compound & symmetry & case & method & result \\
\hline
IrCu & Pmmn & - & PET-OMAD-S (machine-learned potential) & G$_{Hill}$ 100.0 GPa; Hill-averaged Young's modulus 263.2 GPa; VRH Poisson's ratio 0.316; polycrystalline longitudinal sound velocity 4.761 km/s; v$_t$ (polycrystal) 2.471 km/s; Debye temperature Θ$_D$ from the average sound velocity 350.5 K \\
CsCl-type ScRu & - & ε$_{biax}$ = -1% in the (001) plane & DFT (PBE) & wavenumber of the lowest-lying optical phonon at the Brillouin zone centre (negative if imaginary) 212.5 cm⁻¹ \\